Computed values

DFT-PBEsol run on Sr2BiSbO6 (space group C2/m, No. 12) finished: volume = 14.7 Å^3/atom